Calculated properties

When ZrIrSi (Pnma, orthorhombic) is calculated with Ziman's formula (on r2SCAN's electron-phonon coupling, with PBEsol's spin-orbit correction), the temperature coefficient of the phonon-limited resistivity at 300 K (r2SCAN, with any spin-orbit correction) is 0.368 % per K.
We ran HSE06 hybrid DFT on MoAs14O24 (P1, triclinic) and found that its E_f is -1.21 eV atom⁻¹.
We ran r2SCAN meta-GGA on Cu2AlBSe4 (I-4, tetragonal) and found that its r2SCAN phonon thermal conductivity in the a direction at 300 K from Boltzmann transport theory is 4.87 W/(m·K), its lattice contribution to the thermal conductivity along b at 300 K (Boltzmann transport, r2SCAN meta-GGA) is 4.87 W/(m·K), its κL along c at 300 K (r2SCAN-BTE) is 5.37 W/(m·K), its r2SCAN BTE mean free path Λ50 at 50% thermal conductivity accumulation at 300 K is 112.2 nm, its isotope-pure κph at T = 300 K, averaged over directions (BTE, r2SCAN) is 5.12 W/(m·K) and its τ_4ph⁻¹/τ_tot⁻¹ for heat-carrying modes (r2SCAN-BTE, T = 300 K) is 8.6 %.
When Cu2GaAlSe4 (I-4, tetragonal) is calculated with HSE06 hybrid DFT, the calculated band gap Eg is 1.78 eV. Experimentally, CuAl0.5Ga0.5Se2 (alloy) has a band gap of 2.21 eV (single crystal, 10 K, from A exciton series, wavelength-modulated reflectivity).